Calculated properties

Q: What does DFT-r2SCAN give for the fcc Cu(111) / about 10 Å of melt-quenched TiN / fcc Cu(111) junction (the lowest in energy of 3 small samples, listed from the bottom up, close-packed rows parallel, the two leads aligned) (remark: a learned potential made the glass)?
A: The net charge per unit area of the bottom Cu from Bader analysis is -1.1 e/nm², the net charge per unit area of the TiN from Bader analysis is 2.5 e/nm² and the electrons lost per unit area by the upper Cu (Bader analysis, negative if gained) is -1.4 e/nm².